Computed values

evGW0 from r²SCAN run on NaSi13C12H9 (P1) finished: evGW0 direct band gap = 4.60 eV
evGW0 from r²SCAN run on GeSi (P3112) finished: evGW0 direct band gap = 2.44 eV
evGW0 from r²SCAN run on antifluorite disodium oxide finished: evGW0 direct band gap = 4.92 eV
evGW0 from r²SCAN run on SrB5C2N2H3 (Cmc21) finished: evGW0 direct band gap = 3.15 eV
evGW0 from r²SCAN run on Ga2HfSe4 (R3m) finished: evGW0 direct band gap = 2.54 eV
evGW0 from r²SCAN run on SiSF2 (Amm2) finished: evGW0 direct band gap = 8.77 eV
evGW0 from r²SCAN run on Mg2ZnO3 (Immm) finished: evGW0 direct band gap = 6.69 eV